First-principles data

Calculations on the NiAl (CsCl type) fault set up as an APB on (1 1 0) with shift vector 1/2[1 -1 1] and ending at a shift close to [0.7 -0.7 0.5] with RPBE (remark: not checked against measurements; it slid to another displacement vector as it relaxed) yield an antiphase boundary energy of 0.448 J m⁻².